second intermediate in the aqueous cleavage of the Si-Si bond of SiH2(OH)-SiH2BH3⁻ (a cluster model of boron-doped silicon) by OH⁻, 3 further explicit waters, etchant at 1 mol/L, associative path; at this point: with the bond broken and a new group on the center / B3LYP-D4/C-PCM (remark: continuum solvation is poor at so high a charge) / length of the Si–Si bond to the leaving group: 3.948 Å
interstitial H in a-InGaZnO4 cooled at a rate of 3 K ps⁻¹, charge +1, hydroxyl O bonded to In at 2.19, 2.21 and 2.26 Å, next O at 1.49 Å from H / r2SCAN (remark: a learned potential made the glass; this method's wavenumbers just missed their lab check) / O-H stretching vibration wavenumber without anharmonic correction: 2609 cm-1 / d(O–H): 1.021 Å / Bader charge of H: 0.63 e
o-HfO2 (space group Pca21), Si-O pair (Si_{Hf}–O_{i}), ground-state structure at each charge state q / DD-r²SCAN (remark: not checked against measurements) / relaxation volume for q = -2, EF at the VBM: 8.0 Å3 / V_rel (q = -2, EF = CBM): 4.4 Å3 / sensitivity of the defect formation energy to biaxial tensile strain in the (001) plane, charge state -2, electron chemical potential at the VBM: -5 meV/% / formation energy change per unit tensile strain under [100] uniaxial stress, q = -2, EF at the valence band maximum: -3 meV/%
bare W(110), tris(tert-butoxy)(hydroxy)silane adsorbed, 1.13 nm² cell / r²SCAN+rVV10 (remark: crowded by its periodic images; the adsorbed molecule has a nearly broken bond) / Δμz of the cell on adsorption, with z along the outward normal and positive meaning positive end outward: 1.24 e Å / work-function shift on adsorption: -1.99 eV / adsorption-energy ZPE correction: -0.10 eV / ΔS_ads^harm at 250 °C, 1 bar: -249 J/(mol K)
decomposition of chemisorbed or physisorbed CH2CHCHCH2 to surface-bound CH2CHCHCH and H on N/Ti-terminated TiN(100) / rev-vdW-DF2 / stretched C-H bond length in the TS geometry (bond breaking): 1.58 Å / ν_imag of the transition state (magnitude, slab frozen): 1110 cm-1 / net QTAIM charge on the adsorbate in the transition state: -0.22 e / zero-point energy contribution to the forward activation barrier: -0.12 eV
the reaction cyclo[CH(SiH2)CHCHCHCH]* → cyclo[CH(SiH)CHCHCHCH]* + H* on Si-terminated CoSi2(111) / rev-vdW-DF2 (remark: not checked against measurements) / reaction energy with each species adsorbed separately: -0.39 eV
amorphous Ga-Zn oxide (Ga:Zn = 1:5), H atom (neighbours Zn at 1.72 Å (which has 3 O); nearest O at 2.41 and 2.43 Å) with the most spin in its sphere at an O vacancy holding two H (charge +1; as two H on metals; the missing O was bonded to 2 Ga and 1 Zn; nearest metals Ga at 1.7 Å, Zn at 1.8 Å, Ga at 2.9 Å, Zn at 3.5 Å and Zn at 3.5 Å) / HSE06 on r²SCAN geometries (remark: a learned potential made the glass; this form is never the stable one in HSE06) / atomic s spin population ρs in the PAW sphere: 0.249 electrons
an isolated pair of neutral Ti and V atoms, lowest electronic state found, relative to the separate atoms / scalar-relativistic Hartree-Fock (remark: not checked against measurements) / interatomic potential at 1.8 Å: 4.521 eV
otherwise H-covered 4H-SiC(000-1), reaction SiH4(g) → SiH3* + H* (dissociative adsorption) at two neighbouring top atoms (bare C and bare C), 0.98 nm² cell / r²SCAN+rVV10 / d(Si-C) of the new bond, product: 1.86 Å / d(H-C) of the new bond, product: 1.10 Å
the aqueous conversion of [Sc(C4H4O6)(H2O)4]⁺ (pentagonal bipyramidal, singlet, ligand bound by 1 alcohol OH and 2 carboxyl O, protonated at alcohol O and coordinated alcohol O) to [Sc(C4H4O6)(H2O)5]⁺ (square antiprismatic, singlet, ligand bound by 1 alcohol OH and 2 carboxyl O, protonated at alcohol O and coordinated alcohol O), balanced by liquid water; ligand, in any protonation state: L-tartrate / PBE0-D3(BJ)/SMD//B3LYP-D4 with no outer waters (remark: not checked against measurements) / standard Gibbs energy change (ΔG°, 25 °C): 19.1 kJ/mol
lone W atom on a substrate-free pristine 1H-MoTe2 single layer / HSE06+rVV10 on r²SCAN+rVV10 geometries (remark: not checked against measurements; a trap on the path costs more to leave; assumes that the spin changes freely) / through-sheet diffusion barrier from where the atom lands: 0.31 eV
GaN, layered hexagonal, buckling suppressed by constraint, Lu dopant on 16.7% of cation sites, film constrained in plane to the (0001) net of the wurtzite phase, equibiaxial strain -1%, alloy modeled by one Ga40Lu8N48 SQS / r²SCAN+rVV10 / effective CN of Ga: 3.1 / mean bond length of gallium atoms: 1.843 Å / effective CN of Lu: 4.1 / mean bond length of lutetium atoms: 2.125 Å / effective CN of N: 2.9 / mean bond length of nitrogen atoms: 1.862 Å